Computed values

With PW6B95-D3(BJ)//ωB97X-D3(BJ), we obtain for the reactant complex (RC) for the ligand-exchange reaction MoCl₅ + SiH(CH₃)₃ → MoHCl₄ + SiCl(CH₃)₃ in the gas phase (doublet) (remark: not checked against measurements) an enthalpy at 298 K relative to the separated reactants of -45.8 kJ/mol. Calculations on the product adduct of the vapor-phase abstraction step Nb(CH₃)₃Cl₂ + H → Nb(CH₃)₃Cl + HCl (doublet) with r²SCAN-D4//ωB97X-D3(BJ) (remark: not checked against measurements) yield an enthalpy at 298 K relative to the separated reactants of -33.5 kJ/mol. With ωB97M-V//ωB97X-D3(BJ), we obtain for the reactant complex of the gas-phase protolysis RhCp(CO)2 + HCOOH → Rh(HCOO)(CO)2 + CpH (singlet) (remark: not checked against measurements) an enthalpy at 298 K relative to the separated reactants of -27.7 kJ/mol. With PW6B95-D3(BJ)//ωB97X-D3(BJ), we obtain for an intermediate of the gas-phase ligand exchange MoBr4 + AlCl3 → MoBr3Cl + AlBrCl2 (triplet, with both the old and the new bonds) (remark: not checked against measurements) an enthalpy at 298 K relative to the separated reactants of -79.1 kJ/mol. With PW6B95-D3(BJ)//ωB97X-D3(BJ), we obtain for the product complex of the gas-phase ligand exchange Rh(acac)(cod) + Zn(C2H5)2 → Rh(C2H5)(cod) + Zn(C2H5)(acac) (singlet; acac: acetylacetonate, cod: 1,5-cyclooctadiene) (remark: not checked against measurements) an enthalpy at 298 K relative to the separated reactants of -73.9 kJ/mol. With PBE0-D3(BJ)//ωB97X-D3(BJ), we obtain for an intermediate of the gas-phase oxidative addition Ru(C2H5)Cp(CO) + H2 → RuH2(C2H5)Cp(CO) (singlet, with both the old and the new bonds) (remark: not checked against measurements) an enthalpy at 298 K relative to the separated reactants of -40.1 kJ/mol. Calculations on the AlH(CH₃)₂···SiF₂ reactant complex on the gas-phase insertion pathway to AlH(SiF₂CH₃)(CH₃) (singlet) with r²SCAN-D4//ωB97X-D3(BJ) (remark: not checked against measurements) yield an enthalpy at 298 K relative to the separated reactants of -109.7 kJ/mol. Calculations on the reactant complex of the gas-phase abstraction Ru(cymene)(chd) + H → Ru(cyclo[C(CH(CH2)(CH3))CHCHC(CH3)CHCH])(chd) + H2 (doublet; chd: 1,3-cyclohexadiene, cymene: p-cymene) with PW6B95-D3(BJ)//ωB97X-D3(BJ) (remark: not checked against measurements) yield an enthalpy at 298 K relative to the separated reactants of -76.4 kJ/mol. With PBE0-D3(BJ)//ωB97X-D3(BJ), we obtain for the reactant complex (RC) for the ligand-exchange reaction SiHCl₃ + AlCl₃ → SiCl₄ + AlHCl₂ in the gas phase (singlet) (remark: not checked against measurements) an enthalpy at 298 K relative to the separated reactants of -38.7 kJ/mol. Calculations on the reactant complex of the gas-phase reaction Hf(N(CH3)2)3Cp + HOSiH2OSiH2OH → Hf(OSiH2OSiH2OH)(N(CH3)2)2Cp + HN(CH3)2 (singlet; second reactant: a molecular model of a pair of neighbouring silanols; surface modeled: silica) with ωB97M-V//ωB97X-D3(BJ) (remark: not checked against measurements) yield an enthalpy at 298 K relative to the separated reactants of -59.4 kJ/mol. Calculations on the reactant complex (RC) of the protolysis BCl₃(g) + HCOOH(g) → BCl₂OCHO(g) + HCl(g) (singlet) with ωB97M-V//ωB97X-D3(BJ) (remark: not checked against measurements) yield an enthalpy at 298 K relative to the separated reactants of -42.2 kJ/mol. With r²SCAN-D4//ωB97X-D3(BJ), we obtain for the reactant complex of the gas-phase reaction Si(OCH3)3(CH2CH2CH3) + SiF(OSiH3)3 → SiF(OCH3)2(CH2CH2CH3) + Si(OCH3)(OSiH3)3 (singlet; second reactant: a molecular model of a fluoride; surface modeled: silica) (remark: not checked against measurements) an enthalpy at 298 K relative to the separated reactants of -33.0 kJ/mol. With ωB97M-V//ωB97X-D3(BJ), we obtain for the product complex of the gas-phase protolysis Mo(N(CH3)2)4 + CH3OH → Mo(N(CH3)2)3(CH3O) + HN(CH3)2 (singlet) (remark: not checked against measurements) an enthalpy at 298 K relative to the separated reactants of -57.6 kJ/mol. Calculations on the post-reaction complex for the gas-phase silyl transfer HfF₄ + Si₂H₆ → Hf(SiH₃)F₃ + SiH₃F (singlet) with PW6B95-D3(BJ)//ωB97X-D3(BJ) (remark: not checked against measurements) yield an enthalpy at 298 K relative to the separated reactants of 53.1 kJ/mol. With r²SCAN-D4//ωB97X-D3(BJ), we obtain for the reactant-complex minimum on the gas-phase potential energy surface for HfI₄ + Si(NH₂)₄ → Hf(NHSi(NH₂)₃)I3 + HI (singlet; second reactant: a molecular model of an amino group; surface modeled: silicon nitride) (remark: not checked against measurements) an enthalpy at 298 K relative to the separated reactants of -144.0 kJ/mol. With ωB97M-V//ωB97X-D3(BJ), we obtain for the post-reaction complex of the ligand exchange IrCl₃ + Al(CH₃)₃ → Ir(CH₃)Cl₂ + Al(CH₃)₂Cl in the gas phase (triplet) (remark: not checked against measurements; strong spin-orbit coupling is left out) an enthalpy at 298 K relative to the separated reactants of -283.4 kJ/mol.